Task: estimate the hybrid DFT (HSE06) result for Ga2CuRh3 in P-3m1.
Answer: formation enthalpy -0.72 eV/atom

Q: What does DFT (r2SCAN) give for Pt3Mn2 in I4/mmm (remark: not the ground state)?
A: The bulk modulus B is 192 GPa.

Q: What does DFT (r2SCAN) give for CaCuO2 in P4/mmm (-1.5% uniaxial strain along [110])?
A: The calculated band gap is 0.00 eV.
Measurements on unstrained CaCuO2 (P4/mmm) find a band gap of 1.5 eV.

Task: estimate the hybrid DFT (HSE06) result for Mg3Cd2Se5 in I-4m2.
Answer: formation enthalpy -1.15 eV/atom

Q: What does HISS give for ZnMoO4 in P21/c (-1% biaxial strain in the (001) plane)?
A: The calculated E_g (direct) is 6.520 eV.
In the lab, unstrained ZnMoO4 (wolframite, P2/c) shows a band gap of 3.22 eV.

Q: What does DFT (r2SCAN) give for BaNa2S2 in I4/mmm?
A: The volume per atom is 24.7 Å^3/atom.

Task: estimate the mBEEF result for AlGaNa2O4 in I-4.
Answer: average electron effective mass 0.41 m_e

Q: What does DFT (r2SCAN) give for TaRhRu2 in I-4m2 (on the lattice of TaRhCu2)?
A: The density of states N(E) averaged over approximately E_F ± 0.2 eV is 0.784 states/eV per atom, the Fermi velocity averaged over the Fermi surface is 4.787 10⁵ m/s, the intraband plasma frequency ω_p (isotropic average) is 6.391 eV, the intraband plasma frequency ω_p (E ∥ ab) is 6.426 eV, the Drude ħω_p (c-axis component) is 6.320 eV and the direction-averaged resistivity scaling figure of merit (ρ_0λ) is 6.571 10⁻¹⁶ Ω m².

Task: estimate the DFT (r2SCAN) result for PbMn2O6 in P-31m (remark: not the ground state).
Answer: formation enthalpy -1.70 eV/atom

Task: estimate the PET-OMat-S (machine-learned potential) result for CuIrMoV in Pmmm.
Answer: formation enthalpy -0.12 eV/atom

Task: estimate the DFT-PBEsol result for Pt4Ru3Fe in I4/mmm (remark: not the ground state).
Answer: shear sound speed (polycrystalline) 3.067 km s⁻¹ and Debye temperature from elastic constants 421.7 K

Q: What does DFT-PBEsol give for La2SeS3 in Imm2?
A: The formation enthalpy is -1.85 eV/atom.

Q: What does PET-OMat-S (machine-learned potential) give for IrRh3Mg4 in R-3m (remark: without LO-TO splitting)?
A: The highest Γ-point phonon frequency is 312 cm⁻¹.

Task: estimate the DFT (r2SCAN) result for TiGe3C4 in R3m.
Answer: average electron effective mass 0.67 m_e

Task: estimate the DFT (r2SCAN) result for VAu3Se4 in P-43m.
Answer: average electron effective mass 1.68 m_e

Q: What does DFT-PBEsol give for ZnCu2Au in I-4m2?
A: The density of states N(E) averaged over approximately E_F ± 0.2 eV is 0.295 states/eV per atom, the Fermi velocity averaged over the Fermi surface is 10.99 10⁵ m/s, the Voigt–Reuss–Hill shear modulus is 39.40 GPa, the aggregate Young's modulus Y (VRH) is 109.0 GPa, the elastic constant C11 is 180.1 GPa and the elastic constant C12 is 144.9 GPa.